Calculated properties

When Co_Te in BaS₃Te (Pnma) is calculated with the study of a defect (r2SCAN+rVV10, against HSE06's band edges), the ΔHf of the defect at EF = E_VBM + Eg/2 in its most favorable growth limit is 1.76 eV and the defect formation energy E_f (most stable site, EF at mid-gap, growth conditions favoring the defect) is 1.76 eV. We ran r2SCAN on the (102) facet of AlFe₂Re (P4/mmm) and found that its γ_surf is 2.63 J m-2. We ran RPBE on the (0001) facet of KPt₂Te₃ (R-3m) (remark: relaxed again to a c axis 10% longer than its try's) and found that its OH adsorption energy using the revised PBE functional of Hammer, Hansen and Nørskov is 1.20 eV, its OOH adsorption energy using the revised PBE functional of Hammer, Hansen and Nørskov is 4.32 eV and its OH adsorption energy minus OOH adsorption energy using the RPBE functional is -3.117 eV. When Pd6PtCu (Fm-3m) is calculated with r2SCAN, the calculated density is 12.77 g cm⁻³ and the E_coh per atom is 4.32 eV/atom.